With HSE06, we obtain for the (110) face of wolframite-type ScTaO4 (slab thickness = 3.7 Å) an electron affinity of 2.60 eV.

With PBEsol, we obtain for the (100) surface of Hf6CN5 (space group C2/m) (13.5 Å film) a density of states within about 0.2 eV of the Fermi level of 0.266 states/eV per atom.

With MACE-MPA-0 (machine-learned potential), we obtain for an Al substitutional on Pt (Al_Pt) in monoclinic CoPt4 (space group C2/m, #12) (substitution level 1/24) a substitution energy of -2.26 eV.

Calculations on monoclinic CsRb2LaF6 (space group C2/m, #12) with PET-MAD-S 1.6 (machine-learned potential) (remark: without LO-TO splitting) yield a highest zone-center phonon frequency of 414 cm-1.

With r2SCAN, we obtain for orthorhombic Hf5Zn (space group Cmmm, #65) a formation energy of -0.01 eV/atom.

Calculations on a Sn substitutional on Nb (Sn_Nb) in ilmenite-type LiNbO3 (space group R-3, #148) (substitution level 1/8) with PBEsol yield a calculated widest gap near the Fermi level of 3.668 eV and a calculated gap between filled and empty levels of 0.000 eV. As measured, undoped LiNbO3 (R3c) has a band gap of 4.0 eV (approximate value).

With HSE12s, we obtain for the (001) surface of Fe5Co6Si (space group Immm) (5.9 Å film) (remark: doubtful: it includes the strain energy of another functional's geometry) a surface energy of 2.71 J/m2.

With PBEsol, we obtain for the (10-10) surface of NbMn2 (space group P63/mmc) (8.2 Å film) a surface energy of 3.31 J/m2.

With r2SCAN, we obtain for a Hf substitutional on Fe (Hf_Fe) in rhombohedral BiFeO3 (substitution level 1/6) a net spin moment of the cell of 4.023 μB and a largest spin moment on one atom of 3.899 μB.

With PBEsol, we obtain for Pt2ZnAu (space group C2/c) a bulk modulus of 210 GPa.

Calculations on orthorhombic Cr2Co2NiPt3 (space group Fmmm, #69) with r2SCAN (remark: doubtful: the cell isn't fully relaxed) yield a formation energy of -0.11 eV/atom.

With PBEsol, we obtain for tetragonal Sr3AlO4F (space group I4/mcm, #140) a calculated widest gap near the Fermi level of 4.283 eV and a calculated gap between filled and empty levels of 4.283 eV.

Calculations on the (010) face of honeycomb Li2IrO3 (slab thickness = 8.4 Å) with r2SCAN yield a mean distance to the nearest neighbour of 1.911 Å, a distance between the film's outermost nuclei of 8.600 Å and a shortest distance between two atoms of 1.715 Å.

With HSE12s, we obtain for Ce substituting for Ti in epsilon-Ti2N (space group P42/mnm) (12.5% Ce) a density of states within about 0.4 eV of the Fermi level of 0.456 states/eV per atom.

With HSE06, we obtain for B substituting for C (next to 3 Hf and 3 Ti) in HfTi3C2Se2 (space group P3m1) (1 in 8) a calculated gap between filled and empty levels of 0.000 eV.

With r2SCAN, we obtain for monoclinic W2Mo4NbCrC8 (space group Cm, #8) a calculated band gap of 0.00 eV.

Calculations on triclinic Pb5SnSSe5 (space group P1, #1) with GW (G0W0@r2SCAN) yield a calculated widest gap near the Fermi level of 0.452 eV and a calculated gap between filled and empty levels of 0.452 eV.

Calculations on the (11-20) surface of V2AlN (space group R-3m) (4.3 Å film) with HSE06 (remark: doubtful: it includes the strain energy of another functional's geometry) yield a surface energy of 2.18 J/m2.

With PBEsol, we obtain for Li substituting for Cu in Ba2CuZnO4 (space group P4/mmm) (1 in 4) a density of states within about 0.4 eV of the Fermi level of 0.075 states/eV per atom.

With PBEsol, we obtain for an Al substitutional on Ge (Al_Ge) (site 7 of 7) in monoclinic Pt5Ni3Ge7Si (space group Pm, #6) (substitution level 1/21) a substitution energy of -0.71 eV.

Calculations on a Sn substitutional on In (Sn_In) in hexagonal ordered PdIn0.5Ga0.5 (space group P63/mmc, #194) (substitution level 1/8) with r2SCAN yield a substitution energy of 0.03 eV.

Calculations on a Sn substitutional on Ga (Sn_Ga) (site 1 of 2) in tetragonal Ga4Al2P3As3 (space group P-4m2, #115) (substitution level 1/16) with r2SCAN+D3(BJ) (remark: doubtful: it includes the strain energy of another functional's geometry) yield a substitution energy of 1.89 eV.

With LDA, we obtain for monoclinic Rh2PtAl4 (space group C2/m, #12) a density of states within about 0.4 eV of the Fermi level of 0.287 states/eV per atom.

With r2SCAN, we obtain for tetragonal Cd2SiGeP4 (space group I-4, #82) a volume of 21.8 Å³/atom.

Calculations on Cl substituting for S (next to 3 Nb) in NbPtS4 (space group P-3m1) (1 in 16) with rVV10 yield a substitution energy of -0.75 eV.

With HSE06, we obtain for ScCoRhSn (space group Pmmm) a calculated band gap of 0.00 eV.

Calculations on Ni2AlO4 (space group I41/amd) with LDA yield a density of states within about 0.4 eV of the Fermi level of 0.579 states/eV per atom, a spin polarisation near the Fermi level of 70.79 % and a largest spin moment on one atom of 1.121 μB.

Calculations on the (100) face of tetragonal BaAgGaGe2 (space group I-4m2, #119) (slab thickness = 4.6 Å) with r2SCAN yield a work function of 3.25 eV.

With HISS, we obtain for rhombohedral In3Se (space group R-3m, #166) a density of states within about 0.2 eV of the Fermi level of 0.323 states/eV per atom and a mean Fermi velocity of 9.900 10⁵ m/s.

Calculations on an Y substitutional on Sc (Y_Sc) in tetragonal Sc2Pd8Te (space group P4/mmm, #123) (substitution level 1/6) with PBEsol yield a density of states within about 0.4 eV of the Fermi level of 0.296 states/eV per atom.

With PBEsol, we obtain for the (110) surface of FeRhCoGa (space group F-43m) (6.2 Å film) a net magnetic moment of 1.14 μB/atom.

With TM, we obtain for the (010) face of orthorhombic ordered Mg0.5Hg0.5S (space group Pna21, #33) (slab thickness = 12.2 Å) (remark: doubtful: it includes the strain energy of another functional's geometry) a surface energy of 0.42 J/m2.